Compound, Symmetry, System, Method, Remark, Result
tetragonal AgPd2W, P4/mmm, "+1.5% biaxial strain in the (001) plane, other dimensions held", HSE06 hybrid DFT, without LO-TO splitting, ω_max(Γ) 205 cm-1
trigonal Al9CuMoW, P312, -, WC, -, computed energy band gap 0.0 eV
ScCu4Zn, F-43m, -, r2SCAN meta-GGA, -, minimum optical phonon frequency ω_min at the Γ point (imaginary modes negative) 99.54 cm-1
GaInNAs, Pmn21, -3% biaxial strain in the (001) plane, DFT (PBEsol), -, volume per atom 18 Å³/atom
ScPt2Ni, P4/mmm, -, DFT (PBEsol), -, ΔHf -0.9 eV atom⁻¹
tetragonal GaPdNb, I4mm, -, AM05, -, density of states within about 0.2 eV of the Fermi energy 0.387 states/eV per atom; mean Fermi velocity ⟨vF⟩ 5.057 10⁵ m/s
orthorhombic AgLaSrSSe2, Cmcm, -, r²SCAN+D3(BJ)-ATM, -, electron band mass 0.80 m_0
orthorhombic W2Ti2C3, Imm2, -, HSE06 hybrid DFT, doubtful: it includes the strain energy of another functional's geometry, ΔHf -0.5 eV atom⁻¹
Sn3Si5GeC3, Cm, +3% biaxial strain in the (001) plane, vdW-DF2, -, volume per atom 21 Å³/atom
cubic Ir7Fe, Fm-3m, at 10 GPa, PBEsol+DMFT, not the ground state, maximum dynamically screened moment of a d shell in the paramagnetic state 1.268 μB; largest instantaneous d-electron local moment 2.200 μB; quasiparticle mass enhancement 1.394
tetragonal Ti4S5, I4/m, -, r2SCAN meta-GGA, -, density of states within about 0.2 eV of the Fermi energy 0.761 states/eV per atom
orthorhombic NbZrSi, Ima2, on the lattice of ZrWSi, rSCAN, -, density of states within about 0.2 eV of the Fermi energy 0.541 states/eV per atom